At the r2SCAN+rVV10 level, BaZrN2 in P4/nmm shows a D$_{calc}$ of 5.88 g cm⁻³, a signed distance to the hull of all other phases (positive above) of -135 meV per atom and an atomization energy per atom of 6.03 eV atom⁻¹.
Experimentally, KAlSi3O8 (P-1) has a density of 2.5 g/cm³ (microcline) and a cohesive energy of 5.8108 eV per atom (microcline, 298 K, thermochemical). At the r2SCAN level, microcline (KAlSi$_3$O$_8$) shows a D$_{calc}$ of 2.54 g cm⁻³, a signed distance to the hull of all other phases (positive above) of -18 meV per atom and an atomization energy per atom of 6.21 eV atom⁻¹.
When Cu2ZnSiS4 (Pmn21) is measured, the density is 3.97 g/cm³ (orthorhombic wurtz-stannite, calculated from X-ray cell). At the r2SCAN+rVV10 level, wurtzite-stannite copper zinc silicon sulfide shows a D$_{calc}$ of 4.09 g cm⁻³, a signed distance to the hull of all other phases (positive above) of -16 meV per atom and an atomization energy per atom of 4.06 eV atom⁻¹.
According to r2SCAN, Ca3InN in Pm-3m has a D$_{calc}$ of 3.46 g cm⁻³, a signed distance to the hull of all other phases (positive above) of 52 meV per atom, an atomization energy per atom of 3.46 eV atom⁻¹ and a N(E$_F$) of 0.59 per eV per atom.
At the r2SCAN level, tetragonal LaNi$_2$GeAs in P4/nmm shows a D$_{calc}$ of 7.95 g cm⁻³, a signed distance to the hull of all other phases (positive above) of 35 meV per atom, an atomization energy per atom of 4.84 eV atom⁻¹ and a N(E$_F$) of 0.48 per eV per atom.
According to r2SCAN, melilite-type Ca$_2$ZnGe$_2$O$_7$ has a D$_{calc}$ of 4.10 g cm⁻³, a signed distance to the hull of all other phases (positive above) of 29 meV per atom and an atomization energy per atom of 5.13 eV atom⁻¹.
According to r2SCAN+rVV10, orthorhombic RbPO$_3$ (rubidium metaphosphate) in Pnma has a D$_{calc}$ of 3.20 g cm⁻³, a signed distance to the hull of all other phases (positive above) of 19 meV per atom and an atomization energy per atom of 5.04 eV atom⁻¹.
According to r2SCAN, Ba3Y2O6 in I4/mmm has a D$_{calc}$ of 5.54 g cm⁻³, a signed distance to the hull of all other phases (positive above) of 48 meV per atom and an atomization energy per atom of 6.09 eV atom⁻¹.